Simulation summary

Interstitial Fe in Cd2Ta2O7 in Fd-3m was studied in r2SCAN, against HSE06's band edges, where its depth ΔE of the deepest defect level from the closer of Ec and Ev equals 1.37 eV. Within r²SCAN, U₃TiSn₅ in P6₃/mcm, No. 193 is found to have a theoretical density of 9.92 g cm⁻³, a formation energy ΔEcp relative to the most competing phases of -26 meV per atom, a cohesive energy (E_coh) of 4.48 eV per atom and a D(EF) of 0.95 per eV per atom. CeZr₁₁O₂₄ in P1, No. 1 was studied in r²SCAN, where its formation energy per atom equals -3.72 eV per atom. A neutral vacant In site (Va(In)) in Dy₂InTe in Cmcm, No. 63 was studied in r2SCAN+rVV10 (remark: 4f moments left out), where its change in total supercell magnetisation on introducing a vacancy equals 0.00 Bohr magnetons.